{"compound": "non-defective N atom near the Si4O5N2/Si(001) interface", "system": "0.6 Å into the Si from interface 1, total charge +1, reaction: H in a bond of the channel → H on the interface's N", "method": "HISS", "remark": "one path at one site in one model; not checked against measurements", "Ea,fwd [eV]": 1.58}
{"compound": "O dangling bond (one Si back-bond) near the a-SiO2/1L-MoS2 interface", "system": "1.1 Å into the amorphous SiO2 from interface 2, total charge 0, reaction: O-H + H′2 → O-H′ + HH′", "method": "HISS", "remark": "one path at one site in one model; the same calculation in HSE06 missed its lab check", "Ea,fwd [eV]": 3.25, "activation energy of the reverse reaction [eV]": 3.20, "total-energy change from initial to final state [eV]": 0.05}
{"compound": "threefold-coordinated Si atom with one dangling bond and three O neighbours, near the interface between SiO2 and Si0.75Ge0.25(110) strained to the Si lattice", "system": "4.3 Å into the amorphous SiO2 from interface 2, total charge 0, reaction: Si-H + HCl → Si-Cl + H2", "method": "r2SCAN+rVV10", "remark": "one path at one site in one model; the reactants have a lower arrangement; not checked against measurements", "Ea,fwd [eV]": 0.99, "total-energy change from initial to final state [eV]": -1.50}
{"compound": "Si₂Ge≡Ge• centre near the SiO2/relaxed Si0.25Ge0.75(001) interface", "system": "0.9 Å into the Si0.25Ge0.75 from interface 1, total charge 0, reaction: Ge• + H2O → Ge-OH + H", "method": "r2SCAN+rVV10", "remark": "one path at one site in one model; the released atom ends up bonded, not free; not checked against measurements", "Ea,fwd [eV]": 0.98}
{"compound": "near-interface V_O, SiO2 on the polar faces of GaN", "system": "2.8 Å into the amorphous SiO2 from interface 2, the N face, (000-1), of GaN against SiO2, total charge 0, reaction: Si-Si + H2 → Si-H + H-Si", "method": "HISS", "remark": "one path at one site in one model; not checked against measurements", "Ea,fwd [eV]": 1.08, "activation energy of the reverse reaction [eV]": 3.28, "total-energy change from initial to final state [eV]": -2.19}
{"compound": "an As dangling bond (backed by one Al, one Ga and one In) near the interface of Al2O3 on As-terminated In0.5Ga0.5As(001)", "system": "1.1 Å into the In0.5Ga0.5As from interface 1, the upper As-terminated (001) face of In0.5Ga0.5As against Al2O3, total charge 0, reaction: As-H + H2O → As-OH + H2", "method": "r2SCAN+rVV10", "remark": "one path at one site in one model; an end point may not be fully relaxed; may include a change elsewhere in the stack; more than one step, with one saddle converged; not checked against measurements", "Ea,fwd [eV]": 1.78}
{"compound": "SiO2 on biaxially strained Si0.5Ge0.5(001) (in-plane lattice constant of Si)", "system": "Si dangling bond (backed by two Si and one Ge, a centre of the Pb family) near the interface, 0.9 Å into the Si0.5Ge0.5 from interface 1, total charge 0, reaction: Si• + HCl → Si-Cl + H", "method": "r²SCAN", "remark": "one path at one site in one model; a route with other bond changes is lower; the released atom ends up bonded, not free; not checked against measurements", "Ea,fwd [eV]": 0.63}
{"compound": "normal Ge-Ge bond in the near-interface region of GeO2 on (001)-oriented Ge (model 2)", "system": "0.0 Å into the Ge from interface 1, total charge 0, reaction: Ge-Ge + HF → Ge-F + H-Ge", "method": "RPBE", "remark": "one path at one site in one model; may include a change elsewhere in the stack; not checked against measurements", "Ea,fwd [eV]": 1.76}
{"compound": "Si3≡C• adatom over a second-layer C near the polar-face SiO2/4H-SiC interface", "system": "0.5 Å into the amorphous SiO2 from interface 1, the Si face, (0001), of 4H-SiC against SiO2, total charge 0, reaction: among the atoms of C• + H2O, a step that breaks Si-C and O-H and forms C-H", "method": "LC-ωPBE", "remark": "one path at one site in one model; a more direct path may be much lower; the start is hardly a minimum; not checked against measurements", "Ea,fwd [eV]": 0.02}
{"compound": "an O vacancy near the interface of amorphous La2O3 on amorphous SiO2", "system": "5.9 Å into the amorphous SiO2 from interface 1, total charge 0, reaction: Si-Si + H2O → Si-OH + H-Si", "method": "r²SCAN", "remark": "one path at one site in one model; not checked against measurements", "Ea,fwd [eV]": 1.12, "activation energy of the reverse reaction [eV]": 2.37, "total-energy change from initial to final state [eV]": -1.24}
{"compound": "near-interface Si dangling bond with three Si back-bonds at Al2O3/Si(001)", "system": "0.5 Å into the Si from interface 2, the lower (001) face of Si against Al2O3, total charge 0, reaction: Si-H + H′2 → Si-H′ + HH′", "method": "r2SCAN+rVV10", "remark": "one path at one site in one model; the same calculation in HSE06 missed its lab check", "Ea,fwd [eV]": 2.57, "activation energy of the reverse reaction [eV]": 2.46, "total-energy change from initial to final state [eV]": 0.11}
{"compound": "an As dangling bond (backed by two Ga and one Al) near the interface of Al2O3 on As-terminated GaAs(001)", "system": "1.0 Å into the GaAs from interface 2, the lower As-terminated (001) face of GaAs against Al2O3, total charge -1, reaction: As-H + H in a bond of the channel → bare As + H2", "method": "r²SCAN", "remark": "one path at one site in one model; a route with other bond changes is lower; the bonds that change differ from those named; not checked against measurements", "Ea,fwd [eV]": 1.00, "activation energy of the reverse reaction [eV]": 1.09}